Simulation summary

[r2SCAN+SOC] In2AlN2As in P3m1: mean density of states in a window of roughly ±0.4 eV centred on E_F = 0.074 states/eV per atom
[PET-OMat-S+D3(BJ) (machine-learned potential)] WSTe in P6_3mc, 2D form, 2-layer: cleavage energy = 0.65 J/m2
[PET-OMat-S (machine-learned potential)] Sr2MgS3 in P-3m1 (remark: without LO-TO splitting): ω_max(Γ) = 304 1/cm
[r2SCAN] NaRuF6 in R-3, Fe substituting for Ru, 1 in 4 (remark: doubtful: it relaxed to a cell whose proportions differ from the given one's by over 8%): total spin moment per cell = 12 μ_B, largest single-site spin moment (m_max) = 2.507 μ_B